weberite-type Gd3NbO7 [Cmcm], (011)-oriented surface, terminated by O over 2 O, from the bulk band edges | DFT-r2SCAN | CBM depth below vacuum: 3.0 eV
tin diselenide (SnSe2) [R-3m], (0001)-oriented surface, terminated by Se over Sn, from the bulk band edges | r2SCAN+rVV10 | CBM depth below vacuum: 5.7 eV; vs measured: SnSe2 (P-3m1): electron affinity = 5.18 eV (n-type)
kosmochlor (NaCrSi2O6), (11-1)-oriented surface, terminated by NaO over SiO, from the bulk band edges | r2SCAN+U | CBM depth below vacuum: 3.4 eV
K2NiF4-type calcium orthogermanate, (001)-oriented surface, terminated by O over Ca, from the bulk band edges | DFT-r2SCAN | CBM depth below vacuum: 0.6 eV
6H-Ba3Cr2MoO9, (10-12)-oriented surface, terminated by half a plane of Ba over BaO2, from the bulk band edges | r2SCAN+U | CBM depth below vacuum: 1.8 eV
Cd4TeSeS2 [I-42m], (001)-oriented surface, terminated by half a plane of Cd over 2 S, from the bulk band edges | r2SCAN+rVV10 | CBM depth below vacuum: 4.6 eV
BaSr3S4 [P4/mmm], (111)-oriented surface, terminated by BaS over SrS, from the bulk band edges | DFT-HSE06 | CBM depth below vacuum: 1.7 eV
Na3VF6 [P21/c], (010) surface, ending in F over F, from the bulk band edges | r2SCAN+U | CBM depth below vacuum: 3.9 eV
Ba3SrCa2Te6 [C2/m], (512)-oriented surface, terminated by Ba2SrCaTe4 (out of Ba3SrCa2Te6) over Ba3SrCa2Te6, from the bulk band edges | DFT-HSE06 | CBM depth below vacuum: 2.5 eV
Ba2Mn2OSe2F2 [I4/mmm], (101) surface, ending in half a plane of Se over F, from the bulk band edges | DFT-HSE06 | CBM depth below vacuum: 2.1 eV
Ca2Ge3O8 [C2/m], (110)-oriented surface, terminated by O over O and CaGe, from the bulk band edges | DFT-r2SCAN | CBM depth below vacuum: 3.4 eV
Na(H3PO4)(HSO4) [P21], (10-1) surface, ending in NaHO over O, from the bulk band edges | r2SCAN+rVV10 | CBM depth below vacuum: 1.3 eV
Co3InSnS2 [R-3m], (0001)-oriented surface, terminated by In over S, from the bulk band edges | DFT-HSE06 | CBM depth below vacuum: 4.4 eV
C10H12Co2N2O10 [P21/c], (010)-oriented surface, terminated by half a plane of H over half a plane of CN, half a plane of CH, half a plane of CH, H, half a plane of CN, H, C, O, O, half a plane of H and C, from the bulk band edges | DFT-HSE06 | CBM depth below vacuum: 3.0 eV
Tl2TiF6 [P-3m1], (01-11)-oriented surface, terminated by 2 F over F, from the bulk band edges | DFT-HSE06 | CBM depth below vacuum: 3.6 eV
CuMg2GaS4 [I-42m], (110) surface, ending in CuGaS2 over Mg2S2, from the bulk band edges | DFT-r2SCAN | CBM depth below vacuum: 3.8 eV
Rb2Be2Si2O7 [Pnn2], (010)-oriented surface, terminated by Rb2O over Si, from the bulk band edges | DFT-r2SCAN | CBM depth below vacuum: -0.4 eV
NiMn4O8 [C2/m], (100)-oriented surface, terminated by 2 O over Mn, from the bulk band edges | r2SCAN+U | CBM depth below vacuum: 5.0 eV
NdMnPO [P4/nmm], (102) surface, ending in MnO over P, from the bulk band edges | DFT-HSE06 (remark: 4f levels left out) | CBM depth below vacuum: 2.6 eV
barium zinc tungstate (Ba2ZnWO6) [Fm-3m], (110)-oriented surface, terminated by 2 O over Ba2ZnWO2, from the bulk band edges | DFT-r2SCAN | CBM depth below vacuum: 2.9 eV
Ba2CaUO6 [P21/c], (001) surface, ending in O over 2 Ba, from the bulk band edges | DFT-r2SCAN | CBM depth below vacuum: 1.7 eV
Mg3Hg2Se5 [I-4m2], (001)-oriented surface, terminated by half a plane of Hg over Se and Mg, from the bulk band edges | r2SCAN+rVV10 | CBM depth below vacuum: 4.8 eV
YCu2O4 [I41/a], (110) surface, ending in O over Y, from the bulk band edges | DFT-HSE06 | CBM depth below vacuum: 4.4 eV
CaSnTeO6 [P-31c], (0001)-oriented surface, terminated by half a plane of Ca over 3 O, from the bulk band edges | DFT-r2SCAN | CBM depth below vacuum: 2.4 eV